| compound | system | theory | remark | shortest Cl-Ru bond length between adsorbate and surface [angstrom] |
|---|---|---|---|---|
| SiMe2Cl2 adsorbed on Ru(0001), with a quarter layer of O in hcp hollows (2×2) | molecular adsorption, coverage 0.99 nm⁻² | vdW-DF2 | at best metastable, as a reacted form is lower in r2SCAN+rVV10 | 2.84 |